First-principles data

1. gas-phase reaction Fe(Me-amd)3 + H2O → Fe(OH)(Me-amd)2 + HMe-amd, Me-amd: N,N'-dimethylacetamidinato: ωB97M-V//PBE0-D3(BJ) (remark: not checked against measurements; a ground state's spin is unsure) Gibbs energy of reaction at 298 K and 1 bar -4 kJ/mol, Gibbs energy of reaction at 500 K and 1 bar -17 kJ/mol, Gibbs energy of reaction at 700 K and 1 bar -31 kJ/mol
2. porous low-k organosilicate glass (SiCOH) with two methyl groups per three Si atoms (simulated as Si₂₇C₁₈O₄₅H₅₄), reaction Si-CH3 + HBr → Si-Br + CH4 of one molecule with one Si-CH3 bond, product configuration for scission of one 1.84 Å bond selected as typical, originally with 3 O and 1 C on the attacked Si and 3 H and 1 Si on the outgoing C, whose other bonds lay at 110°, 111° and 112° to it: r²SCAN+rVV10 (remark: the glass is a bond-switching model) distance from the attacked Si to the molecule's Br 2.21 Å